First-principles data

When BiSbSeTe2 (space group C2/m) (C2/m order with 56% unlike pairs) is calculated with PBE+D3(BJ), the volume is 30.6 Å³/atom.

When GeO4Si (space group Cmmm, orthorhombic) (shear strain of +4.5% between the [001] and [010] directions) is calculated with rigid-ion Morse (force field), the energy relative to the unstrained cell is 5.120 meV/atom and the shear stress is 4.226 GPa.

We ran PBE0@PBE on a 2D sheet of As2Se3 and found that its electron affinity is 4.06 eV.

When Ba2O6SnZr (space group P4/mmm, tetragonal) ((100) plane strained biaxially by -1.5%) is calculated with WC, the volume is 14.1 Å³/atom.

We ran PBEsol on wurtzite BeS (space group P63mc, hexagonal) and found that its volume is 14.2 Å³/atom.

We ran PBE on InN2Sc (space group R-3m, rhombohedral) ((0001) plane strained biaxially by +1%) and found that its volume is 12.5 Å³/atom.

When α-CdIn2Se4 ((001) plane strained biaxially by +1%) is calculated with mBJ (remark: doubtful), the hole mass (harmonic mean over directions) is 0.576 m_e.

When HfO4Zr (space group P-4m2, tetragonal) is calculated with PBE, the volume is 11.4 Å³/atom.